DFT results

GGA-PBEsol run on tetragonal LiInO₂ in P4₁2₁2 finished: mh* (harmonic average over directions) = 1.173 m0, Hill-averaged shear modulus GH = 21.89 GPa, Hill-averaged Young's modulus = 59.21 GPa, elastic modulus C11 = 81.76 GPa, elastic modulus C12 = 60.24 GPa
GGA-PBE run on Mg3Cd2O5 in I4/mmm finished: mh* (harmonic average over directions) = 0.696 m0
revPBE run on rhombohedral ordered LiTa₀.₅Nb₀.₅O₃ in R3̄ finished: mh* (harmonic average over directions) = 1.742 m0
GGA-PBE run on hexagonal Ba₂H₃NSe₆ in P6̄2m (remark: doubtful: the gap is so narrow that the bands may be inverted) finished: mh* (harmonic average over directions) = 1.056 m0
GGA-PBE run on orthorhombic La₂NiO₄ in Fmmm, [110], [001] shear strain component = +3% (remark: doubtful) finished: mh* (harmonic average over directions) = 0.529 m0
r²SCAN run on Ga₆TeSe₂S₃, 2D sheet, εxx = +1.6%, other strain components zero, x ∥ shortest lattice vector (remark: doubtful) finished: mh* (harmonic average over directions) = 2.442 m0
optB88-vdW run on orthorhombic ordered W₀.₅Mo₀.₅S₂ in Pmma, at a pressure of 4 GPa finished: mh* (harmonic average over directions) = 0.573 m0
PBE+D3(BJ) run on Cs4BiTaCl12 in R-3m finished: mh* (harmonic average over directions) = 2.770 m0
GGA-PBEsol run on MgSnO2 in P21/m, +1% uniaxial strain along [010] finished: mh* (harmonic average over directions) = 1.203 m0, strain energy Es = 0.128 meV/atom, applied uniaxial stress (σ > 0 for tension) = 0.437 GPa
r²SCAN run on rhombohedral KAsGeO in R3m finished: mh* (harmonic average over directions) = 1.014 m0
r²SCAN run on monoclinic ZrGeSi₂O₈ in P2/m, +1% biaxial strain parallel to (100) finished: mh* (harmonic average over directions) = 1.679 m0
WC run on monoclinic LiCu₇O₄ in P2/m finished: mh* (harmonic average over directions) = 0.508 m0